Simulation summary

Calculations on the gas-phase reaction [AlCl2(NH2)]2 → 2 AlCl2(NH2) with r2SCAN-D4//PBE0-D3(BJ) (remark: not checked against measurements) yield a ΔH_diss at 298 K of 280.3 kJ mol⁻¹. With ωB97M-V//PBE0-D3(BJ), we obtain for the gas-phase reaction [Zn(NCO)2]2 → 2 Zn(NCO)2 (remark: not checked against measurements) a ΔH_diss at 298 K of 112.7 kJ mol⁻¹, a Δ_rG (298 K, 1 bar) of 60 kJ mol⁻¹, a Δ_rG (500 K, 1 bar) of 23 kJ mol⁻¹ and a Δ_rG (700 K, 1 bar) of -15 kJ mol⁻¹. With ωB97M-V//PBE0-D3(BJ), we obtain for the gas-phase reaction [Ga(NMe2)]2 → 2 Ga(NMe2) (remark: not checked against measurements) a ΔH_diss at 298 K of 82.7 kJ mol⁻¹, a Δ_rG (298 K, 1 bar) of 33 kJ mol⁻¹, a Δ_rG (500 K, 1 bar) of -3 kJ mol⁻¹ and a Δ_rG (700 K, 1 bar) of -38 kJ mol⁻¹. With ωB97M-V//PBE0-D3(BJ), we obtain for the gas-phase reaction [AlMe2(vinyl)]2 → 2 AlMe2(vinyl) (remark: not checked against measurements) a ΔH_diss at 298 K of 114.1 kJ mol⁻¹, a Δ_rG (298 K, 1 bar) of 48 kJ mol⁻¹, a Δ_rG (500 K, 1 bar) of 5 kJ mol⁻¹ and a Δ_rG (700 K, 1 bar) of -35 kJ mol⁻¹.